{"formula": "GeH₂(SiH₃)-H + OH⁻ (aqueous Ge-H cleavage, SiGe cluster model)", "case": "microsolvated by 3 extra waters, 1 mol/L etchant, direct reaction without forming an adduct, not the most favorable path found", "xc": "LC-ωPBE-D3(BJ)/SMD//B3LYP-D4", "remark": "this method missed its lab check; ωB97M-V's barriers for Ge and SiGe are far above those from measured etch rates", "Gibbs energy of activation at 25 °C taken as the largest increase from the reactants or any preceding minimum [kJ mol⁻¹]": 138.9}
{"formula": "the aqueous cleavage of the Si-N bond of SiF3-N(SiH3)2 (a cluster model of silicon nitride) by acid hydrolysis with H3O⁺", "case": "3 further explicit waters, etchant at 1 mol/L, associative path", "xc": "LC-ωPBE-D3(BJ)/SMD//B3LYP-D4", "remark": "this method missed its lab check; ωB97M-V's Si-N barriers are far below those from measured etch rates", "Gibbs energy of activation at 25 °C taken as the largest increase from the reactants or any preceding minimum [kJ mol⁻¹]": 65.4, "lg(k/s⁻¹) per bond from Eyring theory at 25 °C and c(etchant) = 1 mol/L": 1.3}
{"formula": "aqueous cleavage of the B-N bond of B(OH)2-NHB(NH2)2 (a cluster model of boron nitride) by F⁻", "case": "explicit solvation by 3 further H2O, 1 mol dm⁻³ etchant, by an associative mechanism", "xc": "r2SCAN-D4/SMD//B3LYP-D4", "remark": "this method missed its lab check", "Gibbs energy of activation at 25 °C taken as the largest increase from the reactants or any preceding minimum [kJ mol⁻¹]": 62.2, "lg(k/s⁻¹) per bond from Eyring theory at 25 °C and c(etchant) = 1 mol/L": 1.9}
{"formula": "aqueous cleavage of the Ti-N bond of Ti(OOH)(OH)2-NHTi(OH)3 (a cluster model of titanium nitride in peroxide) by HF with H3O⁺", "case": "3 additional explicit water molecules, 1 M preassociated etchant, incoming ligand binds to the metal first", "xc": "LC-ωPBE-D3(BJ)/SMD//B3LYP-D4", "remark": "this method missed its lab check; rough, as its top isn't a saddle; the metal has fewer neighbors than in many solids, so may react far more easily than its film; the metal may hold too few waters; ωB97M-V's barriers on metals are below measured ones; forms with a further bridge, which can be much lower, were left out", "Gibbs energy of activation at 25 °C taken as the largest increase from the reactants or any preceding minimum [kJ mol⁻¹]": 27.4, "per-bond log10 TST rate (rate in s⁻¹) for 1 M preassociated etchant at T = 25 °C": 8.0}
{"formula": "the aqueous cleavage of the Ge-O bond of Ge(GeH3)3-OH (a cluster model of germanium) by HCl", "case": "3 further explicit waters, etchant at 1 mol/L, its parts already together, direct path with no adduct", "xc": "ωB97M-V/SMD//B3LYP-D4", "remark": "this method missed its lab check", "free energy of activation ΔG_act (25 °C, max. rise from reactants or any prior minimum, even off-path) [kJ mol⁻¹]": 36.3, "per-bond log10 TST rate (rate in s⁻¹) for 1 M preassociated etchant at T = 25 °C": 6.4}
{"formula": "H₃PO₄-assisted hydrolysis of the Si–Si bond in the silicon cluster model SiH(SiH₃)(OH)-SiH₃ in aqueous solution", "case": "microsolvated by 3 extra waters, 1 mol/L etchant, direct reaction without forming an adduct, not the most favorable path found", "xc": "r2SCAN-D4/SMD//B3LYP-D4", "remark": "this method missed its lab check", "Gibbs energy of activation at 25 °C taken as the largest increase from the reactants or any preceding minimum [kJ mol⁻¹]": 107.0}
{"formula": "the aqueous cleavage of the Ge-H bond of Ge(GeH3)(OH)2-H (a cluster model of germanium) by HF", "case": "3 further explicit waters, etchant at 1 mol/L, associative path", "xc": "PBE0-D3(BJ)/SMD//B3LYP-D4", "remark": "this method missed its lab check; ωB97M-V's barriers for Ge and SiGe are far above those from measured etch rates", "Gibbs energy of activation at 25 °C taken as the largest increase from the reactants or any preceding minimum [kJ mol⁻¹]": 110.5, "lg(k/s⁻¹) per bond from Eyring theory at 25 °C and c(etchant) = 1 mol/L": -6.6}
{"formula": "aqueous cleavage of the B-N bond of B(NH2)(OH)-NHB(NH2)2 (a cluster model of boron nitride) by OH⁻", "case": "explicit solvation by 3 further H2O, 1 mol dm⁻³ etchant, by an associative mechanism", "xc": "PBE0-D3(BJ)/SMD//B3LYP-D4", "remark": "this method missed its lab check", "Gibbs energy of activation at 25 °C taken as the largest increase from the reactants or any preceding minimum [kJ mol⁻¹]": 85.0, "lg(k/s⁻¹) per bond from Eyring theory at 25 °C and c(etchant) = 1 mol/L": -2.1}
{"formula": "the aqueous cleavage of the Si-O bond of Si(OSiH3)2(OH)-OSiH3 (a cluster model of SiO2) by water (helped by H3PO4)", "case": "3 further explicit waters, etchant at 1 mol/L, associative path", "xc": "r2SCAN-D4/SMD//B3LYP-D4", "remark": "this method missed its lab check", "Gibbs energy of activation at 25 °C taken as the largest increase from the reactants or any preceding minimum [kJ mol⁻¹]": 57.1, "lg(k/s⁻¹) per bond from Eyring theory at 25 °C and c(etchant) = 1 mol/L": 2.8}
{"formula": "the aqueous oxidation of the Si-Si bond of SiH2(OH)-Si(SiH3)(GeH3)2 (a cluster model of SiGe) by H2O2", "case": "3 further explicit waters, etchant at 1 mol/L, an alternative to the lowest path found, multistep oxidation", "xc": "r2SCAN-D4/SMD//B3LYP-D4", "remark": "this method missed its lab check", "Gibbs energy of activation at 25 °C taken as the largest increase from the reactants or any preceding minimum [kJ mol⁻¹]": 59.2}
{"formula": "aqueous reaction SiH(SiH₃)₂-OH + HF (Si–O cleavage, silicon cluster model)", "case": "explicit solvation by 3 further H2O, 1 mol dm⁻³ etchant, by an associative mechanism", "xc": "PBE0-D3(BJ)/SMD//B3LYP-D4", "remark": "this method missed its lab check", "Gibbs energy of activation at 25 °C taken as the largest increase from the reactants or any preceding minimum [kJ mol⁻¹]": 58.9, "lg(k/s⁻¹) per bond from Eyring theory at 25 °C and c(etchant) = 1 mol/L": 2.5}
{"formula": "Si–Si scission by 2 HF(aq) in Si(SiH₃)(OH)₂-SiH₃ (Si cluster model)", "case": "microsolvated by 3 additional H2O, c(preassociated etchant) = 1 mol/L, associative path", "xc": "ωB97M-V/C-PCM//B3LYP-D4", "remark": "this method missed its lab check", "Gibbs energy of activation at 25 °C taken as the largest increase from the reactants or any preceding minimum [kJ mol⁻¹]": 85.1, "per-bond log10 TST rate (rate in s⁻¹) for 1 M preassociated etchant at T = 25 °C": -2.1}